Calculated properties

formula  case  theory  remark  calculated HOMO–LUMO gap of the thin slab at the transition state, including surface states [eV]
low-cristobalite SiO2(101) surface with 4.9 F per 100 Å²  etch step (*O)2SiF2 + HF(g) + NH3(g) → (*O)SiF3 + *OH + NH3(g) (HF breaking the Si-O back bond, with NH3 as the proton's relay; once the site has reacted with 1 HF), A_cell = 1.63 nm²  HSE06-D3(BJ)//r2SCAN+rVV10  the saddle covers only a later part of the step  7.82